Computed values

According to LDA, the (110) surface of Al$_{2}$AgCo [P4/mmm] (d$_{slab}$ = 8.2 Å) (remark: doubtful: it includes the strain energy of another functional's geometry) has a surface energy of 1.76 J/m2.

According to BLYP+D3, Zn$_{2}$CdCaO$_{4}$ [Amm2] has a calculated band gap of 0.98 eV.